Simulation summary

Task: estimate the r²SCAN result for an O atom (bonded to 2 Ga and 2 Zn at 1.88 to 2.08 Å) in glassy InGaZnO₄ (quenched structure 4, no defects) (remark: such values missed their lab check; a learned potential made the glass).
Answer: C_Q(¹⁷O) 2.30 MHz and quadrupole asymmetry parameter η 0.43

Q: What does r²SCAN give for an O atom (bonded to 2 In and 2 Zn; 3.05 Å from the defect) at an O vacancy (charge 0; the missing O was bonded to 1 Ga and 3 Zn; nearest metals Ga at 1.4 Å, Zn at 1.7 Å, Zn at 2.0 Å, Zn at 2.2 Å and In at 2.9 Å) in amorphous In-Ga-Zn oxide (In:Ga:Zn = 1:1:2) (remark: such values missed their lab check; a learned potential made the glass)?
A: The C_Q(¹⁷O) is 1.93 MHz and the quadrupole asymmetry parameter η is 0.06.

Q: What does LAK on r2SCAN geometries give for an O atom (bonded to 2 Ga at 1.80 to 1.81 Å) in glassy Ga₂O₃ (quenched structure 2, no defects) (remark: such values missed their lab check; a learned potential made the glass)?
A: The C_Q(¹⁷O) is -6.35 MHz.

Task: estimate the r²SCAN result for an O atom (bonded to 2 Ga and 1 Zn; 2.51 Å from the defect) at an O vacancy (charge +2; the missing O was bonded to 1 Ga and 3 Zn; nearest metals Zn at 2.0 Å, Zn at 2.5 Å, Zn at 2.7 Å, Ga at 2.8 Å and Ga at 3.1 Å) in amorphous InGaZnO_x (In/Ga/Zn molar ratio 1/3/6) (remark: such values missed their lab check; a learned potential made the glass; includes a lasting rearrangement of the glass).
Answer: C_Q(¹⁷O) 5.95 MHz and quadrupole asymmetry parameter η 0.20

Task: estimate the r²SCAN result for an O atom (bonded to 4 Zn at 1.99 to 2.13 Å) in indium zinc oxide (amorphous, 1 In per 3 Zn) (quenched structure 1, no defects) (remark: such values missed their lab check; a learned potential made the glass; the sign means little, as η is near 1).
Answer: C_Q(¹⁷O) 2.71 MHz and quadrupole asymmetry parameter η 0.98

Task: estimate the LAK on r2SCAN geometries result for an O atom (bonded to 2 Ga and 2 Zn at 1.87 to 2.42 Å) in amorphous In-Ga-Zn oxide (In:Ga:Zn = 1:3:2) (defect-free, quenched sample 5) (remark: such values missed their lab check; a learned potential made the glass).
Answer: C_Q(¹⁷O) 3.08 MHz

Task: estimate the LAK on r2SCAN geometries result for an O atom (bonded to 1 Ga and 3 Zn; 3.15 Å from the defect) at an O vacancy (charge 0; the missing O was bonded to 2 Ga and 1 Zn; nearest metals Ga at 1.6 Å, Ga at 1.6 Å, Zn at 2.9 Å, Zn at 3.4 Å and Zn at 3.4 Å) in gallium zinc oxide (amorphous, 1 Ga per 2 Zn) (remark: such values missed their lab check; a learned potential made the glass; includes a lasting rearrangement of the glass).
Answer: C_Q(¹⁷O) 2.87 MHz

Task: estimate the r²SCAN result for an O atom (bonded to 2 Ga and 1 Zn; 2.63 Å from the defect) at an O vacancy holding one H (charge -1; as H on metal; the missing O was bonded to 3 Ga; nearest metals Ga at 1.8 Å, Ga at 2.4 Å, Ga at 2.5 Å, Ga at 2.6 Å and Zn at 3.0 Å) in gallium zinc oxide (amorphous, 2 Ga per 1 Zn) (remark: such values missed their lab check; a learned potential made the glass; metals trap two of the electrons, and in HSE06 such forms are almost never as stable as charge +1).
Answer: C_Q(¹⁷O) 4.88 MHz and quadrupole asymmetry parameter η 0.87

Q: What does r²SCAN give for an O atom (bonded to 2 In and 2 Zn at 1.93 to 2.23 Å) in indium zinc oxide (amorphous, 1 In per 1 Zn) (quenched structure 1, no defects) (remark: such values missed their lab check; a learned potential made the glass)?
A: The C_Q(¹⁷O) is -1.16 MHz and the quadrupole asymmetry parameter η is 0.89.

Task: estimate the LAK on r2SCAN geometries result for an O atom (bonded to 1 In and 2 Ga at 1.82 to 2.17 Å) in amorphous In-Ga-Zn oxide (In:Ga:Zn = 3:1:2) (defect-free, quenched sample 5) (remark: such values missed their lab check; a learned potential made the glass).
Answer: C_Q(¹⁷O) 4.83 MHz

Task: estimate the r²SCAN result for an O atom (bonded to 4 In; 3.51 Å from the defect) at interstitial H (charge -1; as a hydroxyl; nearest metals Ga at 2.4 Å, In at 2.4 Å, In at 2.7 Å, Ga at 2.9 Å and In at 2.9 Å) in amorphous InGaZnO_x (In/Ga/Zn molar ratio 5/1/3) (remark: such values missed their lab check; a learned potential made the glass; the structure isn't a minimum in HSE06; metals trap two of the electrons, and in HSE06 such forms are almost never as stable as charge +1; includes a lasting rearrangement of the glass).
Answer: C_Q(¹⁷O) 2.67 MHz and quadrupole asymmetry parameter η 0.51

Q: What does LAK on r2SCAN geometries give for an O atom (bonded to 1 In, 1 Ga and 1 Zn; 3.17 Å from the defect) at an O vacancy (charge +2; the missing O was bonded to 2 In and 2 Zn; nearest metals Zn at 2.2 Å, Zn at 2.4 Å, In at 2.5 Å, In at 2.7 Å and Ga at 2.9 Å) in amorphous InGaZnO_x (In/Ga/Zn molar ratio 2/1/1) (remark: such values missed their lab check; a learned potential made the glass; includes a lasting rearrangement of the glass)?
A: The C_Q(¹⁷O) is 5.51 MHz.

Task: estimate the r²SCAN result for an O atom (bonded to 1 Ga and 3 Zn; 2.69 Å from the defect) at an O vacancy (charge +2; the missing O was bonded to 3 Ga and 1 Zn; nearest metals Ga at 2.1 Å, Ga at 2.3 Å, Ga at 2.8 Å, Zn at 2.9 Å and Ga at 3.1 Å) in gallium zinc oxide (amorphous, 5 Ga per 1 Zn) (remark: such values missed their lab check; a learned potential made the glass; includes a lasting rearrangement of the glass).
Answer: C_Q(¹⁷O) -2.71 MHz and quadrupole asymmetry parameter η 0.73

Task: estimate the LAK on r2SCAN geometries result for an O atom (bonded to 1 In, 1 Ga and 1 Zn at 1.84 to 2.14 Å) in amorphous In-Ga-Zn oxide (In:Ga:Zn = 2:2:1) (defect-free, quenched sample 5) (remark: such values missed their lab check; a learned potential made the glass).
Answer: C_Q(¹⁷O) 3.69 MHz

Q: What does r²SCAN give for an O atom (bonded to 3 In; 3.01 Å from the defect) at an O vacancy (charge 0; the missing O was bonded to 4 In; nearest metals In at 1.6 Å, In at 2.1 Å, In at 2.1 Å and In at 2.7 Å) in glassy In₂O₃ (remark: such values missed their lab check; a learned potential made the glass; it may ionize in a larger cell)?
A: The C_Q(¹⁷O) is 3.83 MHz and the quadrupole asymmetry parameter η is 0.58.

Task: estimate the r²SCAN result for an O atom (bonded to 2 In, 1 Ga and 1 Zn at 1.92 to 2.20 Å) in amorphous In-Ga-Zn oxide (In:Ga:Zn = 4:2:3) (defect-free, quenched sample 1) (remark: such values missed their lab check; a learned potential made the glass).
Answer: C_Q(¹⁷O) 2.04 MHz and quadrupole asymmetry parameter η 0.80